Computed values

Within r²SCAN, the zirconium iridium silicide ZrIr₃Si₂ [C2/m, no. 12] is found to have a permittivity at 633 nm (ε1) of 8.9 and a permittivity at 633 nm (ε2) of 19.

PdAu₃Bi₄ intermetallic [Pmm2, no. 25] was studied in r²SCAN, where its permittivity at 633 nm (ε1) equals -16 and its permittivity at 633 nm (ε2) equals 22.

Mn2Pd3 [I4/mmm] was studied in r²SCAN, where its permittivity at 633 nm (ε1) equals 2.5 and its permittivity at 633 nm (ε2) equals 31.

Y₂AuIn intermetallic [Amm2, no. 38] was studied in r²SCAN, where its permittivity at 633 nm (ε1) equals -6.0 and its permittivity at 633 nm (ε2) equals 15.